At the r²SCAN level, As₂Pd₈Sn (No. 12) shows a formation energy per atom of -0.40 eV per atom.